First-principles data

Compound, Symmetry, Case, Method, Remark, Calculated energy gap between occupied and unoccupied states [eV]
Mo2Se3Te, P3m1, "neutral Mo vacancy (next to 3 Se and 3 Te), 24-atom cell", HSE06 hybrid DFT, "doubtful: the k-points may have missed a band edge, or a crossing of bands", 0.000